First-principles data

1. VMoO5 (space group P4/n), +3.6% shear strain between [001] and [110]: GGA-PBEsol (remark: doubtful: the cells may differ in a second way, such as a distortion that only some of them made, so their differences needn't come from the stated change) total magnetic moment per atom 0.1 μB per atom
2. Na2NiCl4 (space group I41/amd), ferromagnetic configuration: HSE total magnetic moment per atom 0.3 μB per atom
3. Rb2K2Cr2O5 (space group P21/c): PBE+U total magnetic moment per atom 0.5 μB per atom
4. TiV3O8 (space group P2/m): revPBE total magnetic moment per atom 0.2 μB per atom
5. Fe2CoNi (space group P4/mmm), (001) plane strained biaxially by -1.5%: LDA total magnetic moment per atom 2.0 μB per atom
6. MgCdCu2O4 (space group Pm): r²SCAN total magnetic moment per atom 0.2 μB per atom
7. Sc2Mn2Fe2O9 (space group P21/c): PBE+U total magnetic moment per atom 0.0 μB per atom
8. PbRuO3 (space group I4/mcm): GGA-PBEsol total magnetic moment per atom 0.3 μB per atom